DFT results

crystal & case & theory & remark & ε(0/-1) − E$_{VBM}$, Si [eV] \\
\hline
nitrided SiO$_2$ on Si(110) & Si dangling bond (backed by three Si, a centre of the Pb family) near the interface, in the silicon, 0.8 Å away from interface 1 & r2SCAN & one site in one model; the same calculation in HSE06 failed its lab check & 0.70 \\